DFT results

We ran ωB97M-V/C-PCM//B3LYP-D4 with no outer waters and a literature proton hydration energy on the aqueous half-reaction [CuO(H2O)4]⁺ + e⁻ ⇌ [Cu(OH)2(H2O)3] (remark: the same calculation in ωB97M-V/SMD missed its lab check) and found that its standard electrode potential vs SHE is 1.99 V.

We ran ωB97M-V/SMD//B3LYP-D4 with no outer waters and a literature proton hydration energy on the aqueous half-reaction [FeCl3(H2O)3] + e⁻ ⇌ [FeCl3(H2O)2]⁻ + H2O (remark: this method missed its lab check; the method's mean absolute error on like measurements is 0.49 V) and found that its standard electrode potential vs SHE is 1.05 V.

We ran PBE0-D3(BJ)/SMD//B3LYP-D4 with no outer waters and a literature proton hydration energy on the aqueous half-reaction [CeCl(H2O)7]³⁺ + e⁻ ⇌ [CeCl(H2O)7]²⁺ (remark: the same calculation in ωB97M-V/SMD missed its lab check; the method's mean absolute error on like measurements is 0.38 V) and found that its standard electrode potential vs SHE is 2.47 V.

When the aqueous half-reaction [MnF3(H2O)3] + e⁻ ⇌ [MnF3(H2O)3]⁻ is calculated with PBE0-D3(BJ)/SMD//B3LYP-D4 with 12 explicit outer waters (remark: the method's mean absolute error on like measurements is 0.19 V), the standard electrode potential vs SHE is 0.68 V.

We ran ωB97M-V/SMD//B3LYP-D4 with no outer waters and a literature proton hydration energy on the aqueous half-reaction [Ni(H2O)6]³⁺ + e⁻ ⇌ [Ni(H2O)6]²⁺ (remark: this method missed its lab check; the method's mean absolute error on like measurements is 0.49 V) and found that its standard electrode potential vs SHE is 3.98 V.

When the aqueous half-reaction [Mn(OH)3(H2O)3] + H⁺ + e⁻ ⇌ [Mn(OH)2(H2O)3] + H2O is calculated with ωB97M-V/SMD//B3LYP-D4 with no outer waters (remark: this method missed its lab check; the method's mean absolute error on like measurements is 0.49 V), the standard electrode potential vs SHE is 0.72 V.

We ran PBE0-D3(BJ)/SMD//B3LYP-D4 with no outer waters and a literature proton hydration energy on the aqueous half-reaction [Co(OH)(H2O)5]²⁺ + e⁻ ⇌ [Co(OH)(H2O)5]⁺ (remark: the same calculation in ωB97M-V/SMD missed its lab check; the method's mean absolute error on like measurements is 0.38 V) and found that its standard electrode potential vs SHE is 1.99 V.

We ran ωB97M-V/SMD//B3LYP-D4 with 12 explicit outer waters on the aqueous half-reaction [Co(C5H7O2)(H2O)4]²⁺ + e⁻ ⇌ [Co(C5H7O2)(H2O)4]⁺ (ligand, in any protonation state: acetylacetonate) (remark: the method's mean absolute error on like measurements is 0.19 V; a ligand is largely a radical, so the oxidation state is only formal) and found that its standard electrode potential vs SHE is 1.41 V.

We ran LC-ωPBE-D3(BJ)/SMD//B3LYP-D4 with no outer waters on the aqueous half-reaction [MoO2Cl2(H2O)2] + H⁺ + e⁻ ⇌ [MoOCl2(OH)(H2O)2] (remark: the same calculation in ωB97M-V/SMD missed its lab check; the method's mean absolute error on like measurements is 0.44 V) and found that its standard electrode potential vs SHE is 0.61 V.

When the aqueous-phase redox equilibrium [VOCl2(H2O)3]⁺ + e⁻ ⇌ [VOCl2(H2O)3]⁰ is calculated with r2SCAN-D4/SMD//B3LYP-D4 with 12 explicit outer waters (remark: the method's mean absolute error on like measurements is 0.30 V), the standard electrode potential vs SHE is 1.07 V.

When the aqueous half-reaction [CuO(H2O)4]⁺ + H2O + H⁺ + e⁻ ⇌ [Cu(OH)(H2O)5]⁺ is calculated with ωB97M-V/SMD//B3LYP-D4 with no outer waters (remark: this method missed its lab check; the method's mean absolute error on like measurements is 0.49 V), the standard electrode potential vs SHE is 2.40 V.

When the aqueous half-reaction [SnCl(H2O)5]³⁺ + 2 e⁻ ⇌ [SnCl(H2O)3]⁺ + 2 H2O is calculated with PBE0-D3(BJ)/SMD//B3LYP-D4 with no outer waters and a literature proton hydration energy (remark: the same calculation in ωB97M-V/SMD missed its lab check; the method's mean absolute error on like measurements is 0.38 V), the standard electrode potential vs SHE is 1.16 V.